Compound	Space group	System	Theory	Remark	Theoretical energy gap [eV]
NaGaSe2	P-3m1	-	PBEsol+SOC	-	0.8
TiNiCuIn	F-43m	-	SCAN+rVV10	-	0.0
Y2IrNi3	R-3m	same cell size and shape as Sc2IrNi3	HISS	-	0.0
Sc2Si3	Imm2	-	HISS+SOC	-	0.0
Ti4RuPd	P4/mmm	biaxially strained by -3% in the (001) plane	HISS	-	0.0
HfRhPt	Imm2	-	r²SCAN	-	0.0
HgZnCd2SSe3	Cm	-	DD-RSH-CAM	-	1.6
Na2K3Br5	C2/m	same cell size and shape as Na2Tl3Br5	GW (G₀W₀@r²SCAN)	-	6.9
CsAgSeF6	P312	-	HSE06	-	5.5
Hf2Zr2S3Se5	P3m1	+3% (0001) biaxial strain, out-of-plane dimension fixed	rev-vdW-DF2	-	0.5
VRhSn	F-43m	-	HSE06	-	1.3
HfZr2VN4	I4/mmm	-	r²SCAN	not the ground state	0.0